Ge(SO3)2 [P21/c], N on O's site, site 4e at 0.28 0.17 0.97 by r2SCAN with HSE06 band edges -> unpaired electrons (charge +1) 0.00, unpaired electrons (charge 0) 1, unpaired electrons (charge -1) 0.00
Cl9Cs3Tl2 [R-3c, #167], (01-12)-oriented surface, top layer a half-occupied layer of CsCl, then 2 Cl by r2SCAN+rVV10 -> calculated gap at face 2.19 eV
Mg2Cd3Se5 [I-4m2], Tb on Cd's site, site 4e at 0 0 0.2, in the growth that favours it most by r2SCAN+rVV10 with HSE06 band edges -> formation energy with Fermi level in mid gap 0.55 eV
HfSiO4 [I41/amd], vacancy of O next to a vacancy of O by hybrid DFT (HSE06) -> metastable transition level above valence band (-1/-2) 6.07 eV, metastable transition level below conduction band (-1/-2) 1.17 eV